Nb8Ba5K2O26 [No. 71]
functional: r²SCAN
elongation of the Wulff shape: 1.03
flatness of the equilibrium crystal shape: 3.09
largest {hkl} Wulff area fraction: 62 %
Wulff-shape surface energy Σγ_hkl A_hkl/ΣA_hkl: 0.53 J m-2
formation energy at a particle size of 5 nm: -2.968 eV per atom
degree of sphericity of the equilibrium crystal habit: 0.73

Pt3Ir3Ni2 [No. 129]
functional: r²SCAN
theoretical energy gap: 0.00 eV

TcGa7Si8O28 [No. 1]
functional: PBE0
crystal density: 4.25 g/cm³
energy above the convex hull of competing phases: 71 meV atom⁻¹

Ba2NF [R-3m], (10-14) surface
functional: band alignment in G0W0 (on r²SCAN's bands)
IP (G0W0): 2.92 eV
E_vac − E_CBM (G0W0, most stable face): 0.83 eV

SiPCl [No. 160]
functional: HSE
theoretical energy gap: 3.10 eV

Sc4Ba3O9 [No. 148], Mg replacing Sc
functional: the study of a defect (r²SCAN, against HSE06's band edges, with one trapped carrier's self-interaction removed)
mid-gap defect formation energy in the most favourable chemical-potential limit: -0.55 eV

Dy2O3 [No. 164]
functional: DD-r²SCANH
remark: 4f levels left out
theoretical energy gap: 6.72 eV
expt.: Dy2O3 (Ia-3): band gap 5.0 eV

NiBe3 [Pm-3m], (111) surface
functional: RPBE
energy of oxygen adsorption with the revised Perdew–Burke–Ernzerhof (RPBE) functional: -1.85 eV
energy of sulfur adsorption with the revised Perdew–Burke–Ernzerhof (RPBE) functional: -1.60 eV
oxygen adsorption energy minus sulfur adsorption energy calculated with the RPBE functional: -0.25 eV

Ru2Sc3BaGe [No. 139]
functional: r²SCAN
total magnetic moment per atom: 0.00 Bohr magnetons per atom

Ga3Mo2 [No. 83]
functional: r²SCAN
crystal density: 8.79 g/cm³
energy above the convex hull of competing phases: 155 meV atom⁻¹
cohesive energy of the solid: 3.99 eV per atom
DOS at the Fermi level: 0.53 per eV per atom

Zr5In12Sn3 [I4/m]
functional: LDA
total magnetic moment per atom: 0.00 Bohr magnetons per atom

AlRuFe2Sc2 (110) surface [No. 63]
functional: r²SCAN
γ_surf: 1.98 J m-2

AlNiCu2 [No. 123]
functional: r²SCAN
average volume per atom: 11.6 Å^3/atom

Pt2Pd2Co [No. 10]
functional: r²SCAN
shear modulus G: 80 GPa
Young modulus: 214 GPa

CuHo6Li5O12 [No. 11]
functional: r²SCAN
remark: 4f moments left out
total magnetic moment per atom: 0.00 Bohr magnetons per atom

Re2WRuNi2O11F [No. 2]
functional: r²SCAN
bulk modulus B0: 200 GPa

LaC6 [No. 194]
functional: r²SCAN+rVV10
crystal density: 4.53 g/cm³
energy above the convex hull of competing phases: 9 meV atom⁻¹
cohesive energy of the solid: 7.37 eV per atom
DOS at the Fermi level: 0.23 per eV per atom

eulytine-type Bi4Ge3O12
functional: r²SCAN+rVV10
shear modulus G: 47 GPa
Young modulus: 113 GPa

GaFe3Te2 [No. 194]
functional: r²SCAN
average volume per atom: 20.6 Å^3/atom

Hf4Au3Na5O12 [No. 189]
functional: r²SCAN
shear modulus G: 38 GPa
Young modulus: 99 GPa

KS9 [No. 4]
functional: r²SCAN+rVV10, harmonic
minimum optical phonon frequency at q = 0 (r2SCAN, imaginary given as negative): 7 cm^-1
highest zone-centre mode frequency from r²SCAN, neglecting LO–TO splitting: 502 cm^-1
minimum r2SCAN phonon frequency at cell-doubling zone-boundary points (negative if imaginary): -5 cm^-1
highest lattice vibrational frequency from the r2SCAN meta-GGA: 503 cm^-1

GaZn4TlLi2S8 [No. 111]
functional: r²SCAN+rVV10
crystal density: 4.13 g/cm³
energy above the convex hull of competing phases: 7 meV atom⁻¹
cohesive energy of the solid: 3.46 eV per atom

AgBi2CuCl8 [P2/c]
functional: r²SCAN
crystal density: 4.95 g/cm³
energy above the convex hull of competing phases: 27 meV atom⁻¹
cohesive energy of the solid: 2.73 eV per atom

Tl4BrCl3 [No. 229]
functional: G0W0@r²SCAN (with r²SCAN's spin-orbit coupling added)
theoretical smallest direct gap from G0W0 with spin-orbit coupling: 2.86 eV
theoretical Eg,dir − Eg (G0W0+SOC): 0.00 eV